Formula; Case; Method; Remark; ⁶⁷Zn NQCC (C_Q) [MHz]
InGaZnO₄ (amorphous, quench rate = 270 K/ps); "Zn atom (bonded to 4 O; 3.25 Å from the defect) at interstitial H (charge -1; as H on metal; nearest metals Zn at 1.6 Å, In at 1.9 Å, Zn at 2.9 Å, In at 3.1 Å and Ga at 3.2 Å)"; LAK on r2SCAN geometries; "such values missed their lab check; a learned potential made the glass; usually not the lowest form at this charge"; 33.3